Calculated properties

We ran r2SCAN on tetragonal CoLaBN in P4/nmm and found that its nearest neighbours (B–N) is 1.49 Å, its nearest neighbours (Co–B) is 2.10 Å and its nearest neighbours (La–N) is 2.56 Å.
We ran r2SCAN on triclinic Rh3Ra2O8 in P-1 and found that its nearest neighbours (Rh–O) is 1.94 Å and its nearest neighbours (Ra–O) is 2.59 Å.
When Hf8C2O in C2/m is calculated with r2SCAN, the nearest neighbours (Hf–C) is 2.17 Å and the nearest neighbours (Hf–O) is 2.21 Å.
When monoclinic UBiBa2S6 in C2/m is calculated with r²SCAN+rVV10, the nearest neighbours (U–S) is 2.60 Å, the nearest neighbours (Bi–S) is 2.74 Å and the nearest neighbours (Ba–S) is 3.12 Å.
When tetragonal Al4NiSc2Ge2 in I4/mmm is calculated with r2SCAN, the nearest neighbours (Ni–Al) is 2.40 Å and the nearest neighbours (Sc–Ge) is 2.72 Å.
When cubic UFr2Br6 in Fm-3m is calculated with r²SCAN+U, the nearest neighbours (U–Br) is 2.79 Å and the nearest neighbours (Fr–Br) is 4.01 Å.
We ran r²SCAN+U on Tutton salt Tl2Ni(SO4)2·6H2O and found that its nearest neighbours (H–O) is 0.98 Å, its nearest neighbours (S–O) is 1.48 Å, its nearest neighbours (Ni–O) is 2.03 Å and its nearest neighbours (Tl–O) is 2.79 Å.
We ran r²SCAN+rVV10 on hexagonal BaNaSb in P-62m and found that its nearest neighbours (Na–Sb) is 3.24 Å and its nearest neighbours (Ba–Sb) is 3.55 Å.
When C4H12CuN8 in P-1 is calculated with r²SCAN+rVV10, the nearest neighbours (N–H) is 1.02 Å, the nearest neighbours (C–H) is 1.09 Å, the nearest neighbours (N–N) is 1.16 Å and the nearest neighbours (Cu–N) is 2.00 Å.
When orthorhombic ZnAu2Y6 in Immm is calculated with r2SCAN, the nearest neighbours (Au–Au) is 2.81 Å, the nearest neighbours (Y–Au) is 2.85 Å and the nearest neighbours (Y–Zn) is 3.10 Å.
We ran r2SCAN on orthorhombic AlPt2Pd3 in Cmmm and found that its nearest neighbours (Pd–Pd) is 2.70 Å, its nearest neighbours (Pd–Al) is 2.71 Å and its nearest neighbours (Pt–Al) is 2.71 Å.
When C16H22O10Pb2 in P-1 is calculated with r²SCAN+rVV10, the nearest neighbours (H–O) is 0.99 Å, the nearest neighbours (H–C) is 1.09 Å, the nearest neighbours (C–O) is 1.25 Å, the nearest neighbours (C–C) is 1.39 Å and the nearest neighbours (Pb–O) is 2.38 Å.
We ran r2SCAN on cubic MoZnRa2O6 in Fm-3m and found that its nearest neighbours (Mo–O) is 1.94 Å, its nearest neighbours (Zn–O) is 2.18 Å and its nearest neighbours (Ra–O) is 2.91 Å.
We ran r2SCAN on Ta4V2Ge3C3 in C2/c and found that its nearest neighbours (V–C) is 2.08 Å, its nearest neighbours (Ta–C) is 2.17 Å and its nearest neighbours (V–Ge) is 2.64 Å.
We ran r²SCAN+rVV10 on C14H32Gd2O28 in P-1 and found that its nearest neighbours (H–O) is 0.97 Å, its nearest neighbours (H–C) is 1.09 Å, its nearest neighbours (C–O) is 1.25 Å and its nearest neighbours (Gd–O) is 2.33 Å.
When monoclinic Rh4Ge3Sb in Pm is calculated with r2SCAN, the nearest neighbours (Rh–Ge) is 2.44 Å and the nearest neighbours (Rh–Sb) is 2.58 Å.